Simulation summary

We ran r²SCAN+rVV10 on the reaction S-H* + SiMe3(NMe2) → S-SiMe3* + HNMe2 (first ligand exchange) on Ge(100)-(2×1) with one SH and one H per dimer, all SH on the same side of the dimer row (1.28 nm² surface cell) and found that its Si–S distance for the bond formed in the reaction, in the product is 2.17 Å.
We ran r²SCAN+rVV10 on the reaction NH2* + OctSH → C8H17S* + NH3 (OctSH = 1-octanethiol) on amorphous Si3N4 with 4.3 NH2 and 4.3 NH per 100 Å² of surface (2.33 nm² supercell) (remark: its edge-sharing tetrahedra may be unusually reactive; one patch of a glass that a learned potential made; the slab has a lower form) and found that its Si-S distance of the bond formed in the reaction, in the product geometry is 2.16 Å.